First-principles data

compound  functional  carbon–carbon distance in the transition structure (bond being broken) [Å]  magnitude of the imaginary vibrational wavenumber at the saddle point, slab kept rigid [cm⁻¹]  q_ads(TS), net Bader charge [e]  ZPVE correction to the forward barrier height [eV]
CHCHCCHCHCHCCH* fragmentation step giving CHCCHCHCHCCH* + CH* on an Rh(100) slab  rev-vdW-DF2  1.66  352  -0.97  -0.11